Calculated properties

r2SCAN meta-GGA run on Pb1 Se3 Sn2 [P-3m1, no. 164] finished: E_form = -0.50 eV per atom
DFT (PBEsol) run on PuGe2 [P6/mmm] (remark: not the ground state) finished: K0 = 76 GPa